| Crystal | Symmetry | System | Theory | Remark | Result |
|---|---|---|---|---|---|
| gaseous MnCp(CO)(NCMe) | - | name: (acetonitrile)(carbonyl)(cyclopentadienyl)manganese | ωB97M-V without VV10//ωB97X-D3(BJ) | a ground state's spin is unsure | dipole moment 7.34 D |
| beta-Ga2O3 | C2/m | Mg on Ga's site next to a vacancy of Ga, on the Ga site with 4 O neighbours at a mean 1.84 Å and the Ga site with 6 O neighbours at a mean 2.00 Å, net spin 2 μB at charge -2 and 1 μB at charge -3, in a metastable form at charge -2 | HISS | the pair isn't bound at some charges; an unsure charge correction; its two charges lie on unlike sites; such values missed their lab check | emission width at 0 K (electron capture at charge -2) 0.65 eV |